formula, space group, method, ρλ figure of merit for basal-plane transport [10⁻¹⁶ Ω m²], ρλ product along [001] [10⁻¹⁶ Ω m²], ν (Hill average), polycrystalline P-wave velocity [km/s], transverse wave speed cT in a polycrystalline solid [km/s], Debye temperature derived from elastic moduli [K]
WVZr, P4/nmm, GGA-PBEsol, 6.481, 11.74, 0.396, 4.336, 1.802, 237.6